ZrCuGe₂ (space group P4/nmm), point defect Si_Ge (4-fold site), 1 in 16; r2SCAN+SOC; density of states within about 0.4 eV of the Fermi level: 0.361 states/eV per atom